Calculated properties

When trigonal RbScMnCl6 (space group P312, no. 149) is calculated with MACE-MPA-0 (machine-learned potential), the volume is 34.5 Å³ per atom.

We ran r2SCAN meta-GGA on MgHgTe2 (space group P-4m2) and found that its volume is 34.6 Å³ per atom.